First-principles data

Compound	System	Method	Remark	Lowest Γ-point phonon frequency excluding acoustic modes (imaginary reported as negative) [cm-1]
L10 MgIn	(110) biaxial strain, ε = -2%	PET-OMat-S (machine-learned potential)	doubtful: it relaxed to a cell whose proportions differ from the given one's by over 8%	136.6